tetragonal WCrB2 (I4_1md, No. 109)
functional: MS1
remark: doubtful: it includes the strain energy of another functional's geometry
energy of formation: -0.30 eV per atom